Calculated properties

- Sc(MeCp)3 adsorbed on α-cristobalite SiO2(101) with 4.9 single silanols per nm², undissociated, 0.61 molecules/nm²: r2SCAN+rVV10 (remark: partly dissociated, with a bond stretched by over 18%) largest change in Sc-C bond length on adsorption 1.369 Å, largest change in C-C bond length on adsorption -0.023 Å